First-principles data

Task: estimate the r²SCAN result for FePt₄Au in P4/mmm.
Answer: electric field gradient Vzz at Au -1.70 ×10²¹ V/m², EFG asymmetry parameter η at the Au site 0.00, size of the Au NMR quadrupolar coupling CQ 22.5 MHz and highest-frequency Au NQR line 11.3 MHz

Task: estimate the r²SCAN result for CoRu₄Ir₄ in I4/mmm.
Answer: electric field gradient Vzz at Ir 3.96 ×10²¹ V/m², EFG asymmetry parameter η at the Ir site 0.39, size of the Ir NMR quadrupolar coupling CQ 78.2 MHz and highest-frequency Ir NQR line 40.1 MHz

Q: What does r²SCAN give for LaRhIrSb₂ in P4/nmm?
A: The electric field gradient Vzz at Ir is -4.87 ×10²¹ V/m², the EFG asymmetry parameter η at the Ir site is 0.00, the size of the Ir NMR quadrupolar coupling CQ is 96.1 MHz and the highest-frequency Ir NQR line is 48.1 MHz.

Q: What does r2SCAN+U give for MnIn₂OsO₈ in Cmmm?
A: The electric field gradient Vzz at Os is 23.1 ×10²¹ V/m², the EFG asymmetry parameter η at the Os site is 0.64, the size of the Os NMR quadrupolar coupling CQ is 481 MHz and the highest-frequency Os NQR line is 256 MHz.

Task: estimate the r²SCAN result for Ba2Ag3AuIn4 in P-4m2.
Answer: electric field gradient Vzz at Au 6.82 ×10²¹ V/m² and EFG asymmetry parameter η at the Au site 0.00

Task: estimate the r²SCAN result for Y₅Ir₂O₁₂ in C2/m.
Answer: electric field gradient Vzz at Ir -16.3 ×10²¹ V/m², EFG asymmetry parameter η at the Ir site 0.49, size of the Ir NMR quadrupolar coupling CQ 323 MHz and highest-frequency Ir NQR line 168 MHz

Task: estimate the r²SCAN result for Sr3IrGa in Pmmn.
Answer: electric field gradient Vzz at Ir 10.5 ×10²¹ V/m², EFG asymmetry parameter η at the Ir site 0.71, size of the Ir NMR quadrupolar coupling CQ 207 MHz and highest-frequency Ir NQR line 112 MHz

Task: estimate the r²SCAN result for Rh₂Ir in P3̄m1.
Answer: electric field gradient Vzz at Rh -0.39 ×10²¹ V/m², electric field gradient Vzz at Ir 4.23 ×10²¹ V/m², EFG asymmetry parameter η at the Ir site 0.00, size of the Ir NMR quadrupolar coupling CQ 83.5 MHz and highest-frequency Ir NQR line 41.8 MHz

Task: estimate the r²SCAN result for Pd₈Au₂Al in C2/m.
Answer: electric field gradient Vzz at Au -1.35 ×10²¹ V/m², EFG asymmetry parameter η at the Au site 0.91, size of the Au NMR quadrupolar coupling CQ 17.8 MHz and highest-frequency Au NQR line 10.1 MHz

Task: estimate the r²SCAN result for Pd2PtZn in P4/mmm.
Answer: electric field gradient Vzz at Pt -6.21 ×10²¹ V/m² and EFG asymmetry parameter η at the Pt site 0.00

Task: estimate the r2SCAN+rVV10 result for EuYAuTe3 in Cmcm.
Answer: electric field gradient Vzz at Au 6.35 ×10²¹ V/m², EFG asymmetry parameter η at the Au site 0.61, size of the Au NMR quadrupolar coupling CQ 84.0 MHz and highest-frequency Au NQR line 44.5 MHz

Task: estimate the r²SCAN result for La8RuIr2Pt in P2/m.
Answer: electric field gradient Vzz at Ir -15.3 ×10²¹ V/m² and EFG asymmetry parameter η at the Ir site 0.85

Q: What does r²SCAN give for Mg₈RuAu₂ in Immm?
A: The electric field gradient Vzz at Ru is 5.46 ×10²¹ V/m², the electric field gradient Vzz at Au is 3.62 ×10²¹ V/m² and the EFG asymmetry parameter η at the Au site is 0.84.

Q: What does r²SCAN give for NdOsSi₃ in I4mm?
A: The electric field gradient Vzz at Os is -6.14 ×10²¹ V/m², the EFG asymmetry parameter η at the Os site is 0.00, the size of the Os NMR quadrupolar coupling CQ is 128 MHz and the highest-frequency Os NQR line is 63.8 MHz.

Task: estimate the r²SCAN result for ScAu₂Zn in P4/mmm.
Answer: electric field gradient Vzz at Au -7.56 ×10²¹ V/m² and EFG asymmetry parameter η at the Au site 0.00

Q: What does r²SCAN give for Mn₂Co₂RhIrAl₂ in P4̄m2?
A: The electric field gradient Vzz at Ir is 0.72 ×10²¹ V/m², the EFG asymmetry parameter η at the Ir site is 0.00, the size of the Ir NMR quadrupolar coupling CQ is 14.2 MHz and the highest-frequency Ir NQR line is 7.08 MHz.